[HSE06 (partly with r2SCAN force constants) + T-matrix and Boltzmann transport] ZnInGaO4 (space group R3m), Si on Ga's site, ordered model, charge +1, no free-carrier scattering, 1e20 defects/cm³, averaged over directions (remark: the same calculation in r2SCAN missed its lab check on dopants that give free carriers; the real, disordered material conducts heat much less well): phonon thermal conductivity at 300 K with the defect's mass mismatch but unchanged force constants = 24.9 W/m·K